Simulation summary

compound & space group & lab value & theory & result \\
\hline
IrPtB2 & Pmma, #51 & - & r2SCAN meta-GGA & theoretical density 13.77 g/cm³; energy relative to competing phases 156 meV atom⁻¹; cohesive energy of the solid 6.38 eV atom⁻¹; DOS(EF) 0.24 per eV per atom \\
Ti3CuAu2 & P4/nmm, #129 & - & r2SCAN meta-GGA & theoretical density 10.41 g/cm³; cohesive energy of the solid 4.48 eV atom⁻¹; DOS(EF) 0.49 per eV per atom \\
SnTe & P6_3mc, #186 & SnTe (Fm-3m): density 6.15 g/cm³ (solid at the melting point), cohesive energy 568 kJ/mol, or 2.94 eV per atom (heats of formation) & r²SCAN+rVV10 & theoretical density 5.09 g/cm³; energy relative to competing phases 196 meV atom⁻¹; cohesive energy of the solid 3.04 eV atom⁻¹ \\
Y5ZnSb3 & P6_3/mcm, #193 & - & r²SCAN+rVV10 & theoretical density 6.34 g/cm³; energy relative to competing phases 61 meV atom⁻¹; cohesive energy of the solid 4.53 eV atom⁻¹; DOS(EF) 0.74 per eV per atom \\